{"compound": "HfZrO4", "space_group": "Pc", "system": "Si on Hf's site next to a vacancy of O, polar orthorhombic phase, Hf and Zr in alternate (001) planes, charge -2, at a 3-fold site of O, C1 symmetry", "method": "RPBE at r2SCAN's lattice", "mean distance from Si to 2 O neighbours (for the defect's Si) [Å]": 1.749}
{"compound": "monoclinic zirconia", "system": "vacancy–Si complex (Vac(O)–Si(Zr)), q = 0, 3-coordinate O site, point group C1", "method": "RPBE at r2SCAN's lattice", "mean distance from Si to 2 O neighbours (for the defect's Si) [Å]": 1.734}